DFT results

At the r2SCAN+rVV10 level, the Ni_Pt–V_Se complex in free-standing monolayer 1T-PtSe$_{2}$ (remark: depends on the cell's size; a lower bound, as the guest's own compounds aren't counted; not checked against measurements) shows an energy of formation when neutral, platinum-rich, taking nickel from its fcc crystal of 1.79 eV and an energy of formation when neutral, selenium-rich, taking nickel from its fcc crystal of 1.25 eV. According to GGA-PBEsol, the band of the bend of OH bonded to Si (mixed with the Si-O stretch of OH bonded to Si; motion of the slab's own bonds; one mode per cell) at the reacting site before the step O-H* + Hf(NEtMe)4 → O-Hf(NEtMe)3* + HNEtMe on α-cristobalite SiO2(101) with 4.9 single silanols per nm² (1.6 nm² cell) (remark: not checked against measurements; rough, from few k-points) has an infrared band strength per cell, summed over the two in-plane axes of 110 km/mol.